Calculated properties

## rhombohedral HfSiC<sub>2</sub> in R3m, (11-20) surface, 8.2 Å film
DFT-LDA results
EA: 3.14 eV